(1 1 0)-oriented Li2AgPd surface (space group Fm-3m), film thickness 8.4 Å / GGA-PBE (remark: doubtful) / near-Fermi-level density of states (DOS, window half-width ≈ 0.2 eV): 0.211 states/eV per atom
(1 0 0)-oriented ordered NiGe0.5Si0.5 surface (space group P21), film thickness 14.0 Å / r²SCAN+rVV10 / near-Fermi-level density of states (DOS, window half-width ≈ 0.2 eV): 0.385 states/eV per atom
AuSe (space group C2/m), (010) surface, 5.6 Å film / LDA / near-Fermi-level density of states (DOS, window half-width ≈ 0.2 eV): 0.482 states/eV per atom
ordered In0.5Al0.5As (space group P-3m1) / r²SCAN+D4 / near-Fermi-level density of states (DOS, window half-width ≈ 0.2 eV): 0.323 states/eV per atom / average Fermi velocity: 6.134 10⁵ m/s